First-principles data

NaSi2N3 [Cmc21, #36] by DFT-HSE06 -> calculated least direct gap 5.89 eV
KAu3Te2 [P-3m1, #164] by DFT-HSE06 -> calculated least direct gap 1.97 eV